Relaxed structures from a DFT study of Cr on Si's site at the Si core of the Lomer edge dislocation in SiC (F-43m)

They can include metastable forms and reference structures, such as a clean host or a free molecule. Learned potentials proposed many of the starting structures, and made any amorphous part.

The defect in the dipole's cell (C280CrSi279, net moment 2 μB), relaxed in r2SCAN:
560
Lattice="15.3561 -15.482 -1.5404 15.3562 15.482 1.5401 0 0 12.3218" pbc="T T T"
Si 15.307 -13.824 0.001
C 13.912 -12.654 0
C 16.959 -12.731 0.002
Si 15.747 -9.398 0
Si 18.829 -9.44 0.006
Si 12.737 -9.32 0
Si 9.729 -9.208 0
C 20.436 -8.352 0
C 14.276 -8.265 0
C 17.312 -8.301 0.003
C 8.188 -8.195 0
C 11.27 -8.208 0
Si 6.649 -5.162 0
Si 9.726 -5.162 0
Si 12.735 -5.072 0
Si 15.732 -4.989 0
Si 18.821 -4.948 0
Si 21.967 -4.879 0
Si 25.123 -4.878 0.001
C 8.188 -4.177 0
C 5.178 -4.059 0
C 11.197 -4.059 0
C 14.164 -3.906 0
C 17.215 -3.86 0
C 20.34 -3.79 0
C 26.749 -3.79 0
C 23.544 -3.692 0
Si 7.038 -1.044 0
Si 9.338 -1.04 0
Si 4.173 -0.679 0
Si 12.199 -0.677 0
Si 1.12 -0.588 0
Si 15.251 -0.583 0
Si 18.355 -0.516 0
Si 28.73 -0.517 0
Si 21.55 -0.365 0
Si 25.536 -0.365 0
C 15.063 -14.91 1.541
Si 14.072 -11.565 1.54
Si 17.121 -11.634 1.54
C 18.756 -10.559 1.544
C 15.664 -10.49 1.54
C 12.677 -10.375 1.54
Si 8.188 -7.183 1.54
Si 11.273 -7.187 1.54
Si 14.287 -7.196 1.54
Si 17.324 -7.19 1.542
Si 20.436 -7.202 1.541
Si 23.548 -7.202 1.543
C 6.641 -6.176 1.54
C 9.735 -6.176 1.54
C 12.778 -6.118 1.54
C 15.787 -6.081 1.541
C 18.868 -6.074 1.541
C 21.99 -6.034 1.541
Si 8.188 -3.175 1.541
Si 5.25 -3.018 1.541
Si 11.125 -3.016 1.54
Si 14.041 -2.821 1.54
Si 17.096 -2.758 1.54
Si 20.256 -2.666 1.54
Si 26.831 -2.667 1.541
Si 23.544 -2.537 1.54
C 6.772 -2.05 1.541
C 9.604 -2.049 1.54
C 3.929 -1.76 1.541
C 12.446 -1.758 1.54
C 15.465 -1.67 1.54
C 18.559 -1.611 1.54
C 28.527 -1.613 1.541
C 21.771 -1.48 1.54
C 25.316 -1.48 1.54
Si 6.239 1.429 1.537
Si 10.143 1.436 1.54
Si 3.031 1.585 1.544
Si 13.329 1.597 1.54
Si 16.418 1.661 1.54
Si 19.439 1.758 1.54
Si 27.646 1.757 1.54
Si 22.254 2.085 1.54
Si 24.831 2.085 1.54
C 8.193 2.41 1.539
C 11.599 2.655 1.54
C 14.764 2.757 1.54
C 17.816 2.829 1.54
C 20.701 3.048 1.54
C 26.385 3.047 1.54
C 23.543 3.322 1.54
Si 9.759 5.948 1.541
Si 6.636 5.955 1.543
Si 12.906 6.04 1.54
Si 15.985 6.085 1.54
Si 18.994 6.162 1.54
Si 22.003 6.274 1.54
C 8.198 7.122 1.546
C 11.303 7.131 1.541
C 14.42 7.178 1.541
C 17.456 7.217 1.54
C 20.461 7.275 1.54
Si 18.997 10.41 1.54
Si 12.911 10.534 1.541
Si 16 10.493 1.54
C 14.516 11.621 1.54
C 17.567 11.575 1.54
C 4.752 2.615 1.579
Si 15.312 -13.822 3.08
C 13.915 -12.653 3.081
C 16.968 -12.726 3.081
Si 15.747 -9.397 3.081
Si 18.826 -9.44 3.083
Si 12.737 -9.32 3.081
Si 9.729 -9.208 3.081
C 20.432 -8.352 3.081
C 14.276 -8.265 3.081
C 17.313 -8.303 3.081
C 8.188 -8.195 3.081
C 11.271 -8.208 3.081
Si 6.649 -5.162 3.081
Si 9.726 -5.162 3.081
Si 12.735 -5.072 3.081
Si 15.731 -4.988 3.081
Si 18.821 -4.947 3.081
Si 21.966 -4.878 3.081
Si 25.123 -4.878 3.081
C 8.188 -4.177 3.081
C 5.178 -4.059 3.081
C 11.197 -4.059 3.081
C 14.164 -3.906 3.081
C 17.215 -3.86 3.081
C 20.339 -3.79 3.081
C 26.749 -3.79 3.081
C 23.544 -3.691 3.081
Si 7.039 -1.042 3.081
Si 9.338 -1.039 3.08
Si 4.174 -0.68 3.082
Si 12.199 -0.677 3.081
Si 1.12 -0.588 3.083
Si 15.25 -0.583 3.081
Si 18.355 -0.515 3.081
Si 28.73 -0.517 3.081
Si 21.55 -0.364 3.081
Si 25.536 -0.365 3.081
C 5.897 0.373 3.083
C 10.479 0.377 3.081
C 2.788 0.505 3.085
C 13.577 0.515 3.081
C 16.665 0.576 3.081
C 19.761 0.673 3.081
C 27.325 0.672 3.081
C 22.725 1.068 3.081
C 24.361 1.068 3.081
Si 8.188 3.578 3.08
Si 4.903 3.767 3.084
Si 11.469 3.761 3.08
Si 14.609 3.85 3.081
Si 17.658 3.917 3.081
Si 20.609 4.1 3.081
Si 26.478 4.099 3.08
Si 23.544 4.287 3.08
C 6.596 4.784 3.08
C 9.779 4.784 3.08
C 12.972 4.921 3.081
C 16.068 4.992 3.081
C 19.054 5.107 3.081
C 22.013 5.269 3.081
C 25.074 5.269 3.08
Si 11.298 8.28 3.081
Si 14.407 8.289 3.081
Si 17.445 8.286 3.081
Si 20.459 8.295 3.081
C 12.865 9.407 3.081
C 15.944 9.399 3.081
C 18.954 9.363 3.081
C 9.746 9.45 3.083
Si 14.634 12.722 3.081
Si 17.689 12.659 3.081
C 16.264 13.809 3.081
C 15.066 -14.908 4.621
Si 14.073 -11.565 4.621
Si 17.123 -11.633 4.621
C 18.759 -10.56 4.621
C 15.664 -10.49 4.621
C 12.677 -10.375 4.621
Si 8.188 -7.183 4.621
Si 11.273 -7.187 4.621
Si 14.287 -7.196 4.621
Si 17.324 -7.191 4.621
Si 20.435 -7.203 4.621
Si 23.544 -7.206 4.621
C 6.641 -6.177 4.621
C 9.735 -6.177 4.621
C 12.778 -6.118 4.621
C 15.787 -6.081 4.621
C 18.867 -6.074 4.621
C 21.988 -6.034 4.621
Si 8.188 -3.175 4.621
Si 5.25 -3.018 4.621
Si 11.125 -3.016 4.621
Si 14.04 -2.821 4.621
Si 17.096 -2.758 4.621
Si 20.256 -2.666 4.621
Si 26.832 -2.666 4.621
Si 23.544 -2.536 4.621
C 6.771 -2.05 4.622
C 9.604 -2.048 4.621
C 3.929 -1.76 4.622
C 12.445 -1.758 4.621
C 15.464 -1.67 4.621
C 18.559 -1.611 4.621
C 28.527 -1.613 4.621
C 21.771 -1.48 4.621
C 25.316 -1.48 4.621
Si 6.234 1.436 4.621
Si 10.141 1.435 4.621
Si 3.045 1.595 4.621
Si 13.328 1.598 4.621
Si 16.418 1.662 4.621
Si 19.439 1.758 4.621
Si 27.648 1.757 4.621
Si 22.255 2.085 4.621
Si 24.832 2.085 4.621
C 8.187 2.41 4.621
C 4.779 2.655 4.625
C 11.596 2.655 4.621
C 14.763 2.757 4.621
C 17.815 2.829 4.621
C 20.701 3.048 4.621
C 26.386 3.047 4.621
C 23.544 3.322 4.621
Si 6.622 5.947 4.621
Si 9.753 5.946 4.621
Si 12.904 6.039 4.621
Si 15.984 6.085 4.621
Si 18.994 6.162 4.621
Si 22.002 6.274 4.621
C 8.188 7.112 4.621
C 11.299 7.129 4.621
C 14.418 7.177 4.621
C 17.455 7.217 4.621
C 20.461 7.274 4.621
Si 18.996 10.409 4.621
Si 12.911 10.533 4.621
Si 15.999 10.492 4.621
C 14.516 11.621 4.621
C 17.567 11.575 4.621
Si 15.312 -13.822 6.161
C 13.915 -12.653 6.161
C 16.968 -12.726 6.161
Si 15.747 -9.397 6.161
Si 18.826 -9.44 6.159
Si 12.737 -9.32 6.161
Si 9.729 -9.208 6.161
C 20.432 -8.352 6.161
C 14.276 -8.265 6.161
C 17.313 -8.303 6.16
C 8.188 -8.195 6.161
C 11.271 -8.208 6.161
Si 6.649 -5.162 6.161
Si 9.726 -5.162 6.161
Si 12.735 -5.072 6.161
Si 15.731 -4.988 6.161
Si 18.821 -4.947 6.161
Si 21.966 -4.878 6.161
Si 25.123 -4.878 6.16
C 8.188 -4.177 6.161
C 5.178 -4.06 6.161
C 11.197 -4.059 6.161
C 14.164 -3.906 6.161
C 17.215 -3.86 6.161
C 20.339 -3.79 6.161
C 26.749 -3.79 6.16
C 23.544 -3.691 6.161
Si 7.038 -1.039 6.161
Si 9.338 -1.039 6.161
Si 4.176 -0.678 6.161
Si 12.198 -0.677 6.161
Si 1.123 -0.586 6.161
Si 15.25 -0.583 6.161
Si 18.355 -0.515 6.161
Si 28.732 -0.517 6.161
Si 21.55 -0.364 6.161
Si 25.537 -0.365 6.161
C 5.896 0.377 6.161
C 10.478 0.377 6.161
C 2.797 0.513 6.161
C 13.577 0.515 6.161
C 16.664 0.576 6.161
C 19.761 0.673 6.161
C 27.326 0.672 6.161
C 22.725 1.068 6.161
C 24.362 1.068 6.161
Si 8.187 3.578 6.161
Si 4.907 3.764 6.161
Si 11.468 3.761 6.161
Si 14.608 3.85 6.161
Si 17.658 3.917 6.161
Si 20.609 4.1 6.161
Si 26.478 4.099 6.161
Si 23.544 4.287 6.161
C 6.596 4.785 6.161
C 9.778 4.783 6.161
C 12.971 4.921 6.161
C 16.067 4.992 6.161
C 19.054 5.107 6.161
C 22.013 5.269 6.161
C 25.074 5.269 6.161
Si 11.296 8.278 6.161
Si 14.406 8.289 6.161
Si 17.444 8.285 6.161
Si 20.459 8.295 6.161
C 9.743 9.448 6.161
C 12.864 9.407 6.161
C 15.943 9.399 6.161
C 18.954 9.363 6.161
Si 14.634 12.722 6.162
Si 17.689 12.659 6.162
C 16.264 13.808 6.162
C 15.063 -14.91 7.7
Si 14.072 -11.565 7.702
Si 17.121 -11.634 7.702
C 18.756 -10.559 7.698
C 15.664 -10.49 7.701
C 12.677 -10.375 7.701
Si 8.188 -7.183 7.701
Si 11.273 -7.187 7.701
Si 14.287 -7.196 7.701
Si 17.324 -7.19 7.699
Si 20.436 -7.202 7.701
Si 23.548 -7.202 7.698
C 6.641 -6.176 7.701
C 9.735 -6.177 7.701
C 12.778 -6.118 7.701
C 15.787 -6.081 7.701
C 18.868 -6.074 7.701
C 21.99 -6.034 7.7
Si 8.188 -3.175 7.701
Si 5.25 -3.018 7.701
Si 11.125 -3.016 7.701
Si 14.041 -2.821 7.701
Si 17.096 -2.758 7.701
Si 20.256 -2.666 7.701
Si 26.831 -2.666 7.701
Si 23.544 -2.537 7.701
C 6.771 -2.05 7.7
C 9.604 -2.048 7.701
C 3.929 -1.76 7.7
C 12.445 -1.758 7.701
C 15.465 -1.67 7.701
C 18.559 -1.611 7.701
C 28.527 -1.613 7.701
C 21.771 -1.48 7.701
C 25.316 -1.48 7.701
Si 6.234 1.436 7.701
Si 10.141 1.435 7.702
Si 3.045 1.595 7.702
Si 13.328 1.598 7.701
Si 16.418 1.662 7.701
Si 19.439 1.758 7.701
Si 27.648 1.757 7.701
Si 22.255 2.085 7.701
Si 24.832 2.085 7.701
C 8.187 2.41 7.702
C 4.779 2.655 7.697
C 11.596 2.655 7.701
C 14.763 2.757 7.701
C 17.815 2.829 7.701
C 20.701 3.048 7.701
C 26.386 3.047 7.701
C 23.544 3.322 7.701
Si 6.622 5.947 7.701
Si 9.753 5.946 7.701
Si 12.904 6.039 7.701
Si 15.984 6.085 7.701
Si 18.994 6.162 7.701
Si 22.002 6.274 7.701
C 8.188 7.112 7.701
C 11.299 7.129 7.701
C 14.418 7.177 7.701
C 17.455 7.217 7.701
C 20.461 7.274 7.701
Si 18.996 10.409 7.701
Si 12.911 10.533 7.701
Si 15.999 10.492 7.701
C 14.515 11.62 7.701
C 17.567 11.574 7.701
Si 15.308 -13.824 9.24
C 13.912 -12.655 9.241
C 16.959 -12.731 9.239
Si 15.747 -9.398 9.242
Si 18.829 -9.44 9.235
Si 12.737 -9.32 9.242
Si 9.729 -9.208 9.242
C 20.436 -8.352 9.241
C 14.276 -8.265 9.242
C 17.312 -8.301 9.239
C 8.188 -8.195 9.241
C 11.27 -8.208 9.241
Si 6.649 -5.162 9.241
Si 9.726 -5.162 9.241
Si 12.735 -5.072 9.241
Si 15.732 -4.989 9.241
Si 18.821 -4.948 9.241
Si 21.967 -4.879 9.241
Si 25.123 -4.878 9.241
C 8.188 -4.177 9.241
C 5.178 -4.059 9.241
C 11.197 -4.059 9.241
C 14.164 -3.906 9.241
C 17.215 -3.86 9.241
C 20.34 -3.79 9.241
C 26.749 -3.79 9.241
C 23.544 -3.692 9.241
Si 7.039 -1.042 9.241
Si 9.338 -1.039 9.242
Si 4.174 -0.68 9.241
Si 12.199 -0.677 9.242
Si 1.12 -0.588 9.239
Si 15.251 -0.583 9.241
Si 18.355 -0.516 9.241
Si 28.73 -0.517 9.241
Si 21.55 -0.365 9.241
Si 25.536 -0.365 9.241
C 5.898 0.373 9.239
C 10.479 0.377 9.242
C 2.788 0.505 9.237
C 13.577 0.515 9.241
C 16.665 0.576 9.241
C 19.761 0.672 9.241
C 27.325 0.671 9.241
C 22.725 1.068 9.241
C 24.361 1.068 9.241
Si 8.188 3.578 9.242
Si 4.903 3.767 9.238
Si 11.469 3.761 9.242
Si 14.609 3.85 9.242
Si 17.658 3.917 9.241
Si 20.609 4.1 9.241
Si 26.478 4.099 9.242
Si 23.544 4.287 9.241
C 6.596 4.784 9.242
C 9.779 4.784 9.242
C 12.972 4.921 9.242
C 16.068 4.992 9.242
C 19.054 5.108 9.242
C 22.013 5.269 9.241
C 25.074 5.269 9.241
Si 11.298 8.28 9.241
Si 14.407 8.289 9.241
Si 17.445 8.286 9.241
Si 20.459 8.295 9.241
C 12.865 9.407 9.241
C 15.944 9.399 9.241
C 18.954 9.363 9.241
C 9.746 9.45 9.24
Si 14.634 12.721 9.241
Si 17.689 12.659 9.241
C 16.264 13.808 9.24
C 4.752 2.615 10.743
C 15.063 -14.909 10.782
Si 14.068 -11.567 10.782
Si 17.112 -11.643 10.782
C 15.657 -10.492 10.782
C 18.717 -10.54 10.782
C 12.675 -10.375 10.782
Si 8.188 -7.183 10.782
Si 11.273 -7.187 10.782
Si 14.287 -7.196 10.782
Si 17.326 -7.192 10.782
Si 20.437 -7.204 10.782
Si 23.548 -7.203 10.782
C 6.641 -6.176 10.782
C 9.735 -6.176 10.782
C 12.778 -6.118 10.782
C 15.788 -6.082 10.782
C 18.868 -6.075 10.782
C 21.99 -6.034 10.782
Si 8.188 -3.175 10.781
Si 5.25 -3.018 10.782
Si 11.125 -3.016 10.782
Si 14.041 -2.821 10.782
Si 17.096 -2.759 10.782
Si 20.256 -2.666 10.782
Si 26.831 -2.667 10.782
Si 23.544 -2.537 10.782
C 6.772 -2.05 10.781
C 9.604 -2.049 10.782
C 3.929 -1.76 10.782
C 12.446 -1.758 10.782
C 15.465 -1.67 10.782
C 18.559 -1.612 10.782
C 28.527 -1.613 10.781
C 21.771 -1.48 10.782
C 25.316 -1.481 10.782
Si 6.238 1.429 10.785
Si 10.143 1.436 10.782
Si 3.032 1.585 10.779
Si 13.329 1.597 10.782
Si 16.418 1.661 10.782
Si 19.439 1.758 10.782
Si 27.646 1.757 10.781
Si 22.254 2.085 10.782
Si 24.831 2.085 10.782
C 8.194 2.411 10.783
C 11.599 2.655 10.782
C 14.764 2.757 10.782
C 17.816 2.829 10.782
C 20.701 3.048 10.782
C 26.385 3.047 10.782
C 23.543 3.322 10.782
Si 9.759 5.948 10.781
Si 6.636 5.955 10.78
Si 12.906 6.04 10.782
Si 15.985 6.085 10.782
Si 18.994 6.162 10.782
Si 22.003 6.274 10.782
C 8.198 7.122 10.776
C 11.303 7.131 10.781
C 14.42 7.178 10.782
C 17.456 7.217 10.782
C 20.461 7.274 10.782
Si 18.997 10.409 10.782
Si 12.911 10.533 10.782
Si 16 10.492 10.782
C 14.516 11.621 10.781
C 17.567 11.575 10.781
C 5.896 0.371 12.322
C 10.479 0.377 12.322
C 2.789 0.507 12.322
C 13.577 0.515 12.322
C 16.665 0.576 12.322
C 19.761 0.672 12.322
C 27.324 0.671 12.322
C 22.724 1.068 12.322
C 24.361 1.068 12.322
Si 8.207 3.585 12.322
Cr 4.931 3.765 12.323
Si 11.477 3.762 12.322
Si 14.612 3.85 12.322
Si 17.659 3.917 12.322
Si 20.609 4.1 12.322
Si 26.476 4.099 12.322
Si 23.543 4.287 12.322
C 6.679 4.826 12.322
C 9.799 4.786 12.322
C 12.978 4.922 12.322
C 16.07 4.992 12.322
C 19.055 5.108 12.322
C 22.013 5.269 12.322
C 25.073 5.269 12.322
Si 11.299 8.28 12.322
Si 14.408 8.289 12.322
Si 17.445 8.286 12.322
Si 20.459 8.295 12.322
C 9.746 9.449 12.322
C 12.866 9.407 12.322
C 15.944 9.399 12.322
C 18.954 9.364 12.322
Si 14.634 12.722 12.322
Si 17.689 12.659 12.322
C 16.264 13.808 12.321
